First-principles data

orthorhombic PtSi (space group Pnma, orthorhombic) / RPBE / calculated bandgap energy: 0.00 eV [observed: band gap = 0 eV (B31, a metal, no gap)]
(001)-oriented bcc Fe surface, 12.5 Å thick / DFT (PBE) (remark: doubtful: it includes the strain energy of another functional's geometry) / surface energy: 2.79 J/m^2 [observed: Fe (Im-3m): mean surface energy = 2 J/m² (rounded value)]